Calculated properties

r2SCAN on HSE06 geometries run on beta-Ga₂O₃, Ti_Ga-Li_Ga associate, charge +2, spin 3/2, on the Ga site with 4 O at a mean 1.84 Å and the Ga site with 6 O at a mean 2.00 Å, about Cs symmetry, nucleus: Ga with 4 O at 1.82 to 1.89 Å, 3.54 Å from the atom with the most spin, mean of 2 alike (remark: the ground state is unsure) finished: C_Q(⁶⁹Ga) = 21.5 MHz, spin density integrated over the atom's Voronoi cell = -0.007 electrons
r2SCAN on HSE06 geometries run on GaN, point defect Re_Ga, charge +1, spin 1/2, about Cs symmetry, nucleus: Ga with 4 N at 1.94 to 1.98 Å, 3.28 Å from the atom with the most spin, mean of 2 alike finished: C_Q(⁶⁹Ga) = 8.61 MHz, spin density integrated over the atom's Voronoi cell = 0.006 electrons